Simulation summary

[RhCl(PF3)2]2 + O2 thermal ALD of Rh on an Rh(100) substrate, doses: 10 Pa for 2 s then 100 Pa for 10 s, with 5 s purges by a mean-field microkinetic model on rev-vdW-DF2 (worse than guessing on published processes) (remark: this model missed its lab check; saturation is unsure, as dense layers rebuild the surface; by-products leave only because the model's crowding weakens their binding; unlimited, CVD-like growth from an endless supply of gas, with solid RhO2 favoured) => net number of Rh atoms deposited per unit area per cycle at 400 °C 2.5 atoms/nm²